Calculated properties

| Compound | Space group | Method | Enthalpy of mixing ΔH_mix from the P3̄m1 end members HfS₂ and HfSe₂ [meV/atom] |
|---|---|---|---|
| monoclinic HfSeS | C2/m | PBE+D3(BJ) | -0.039 |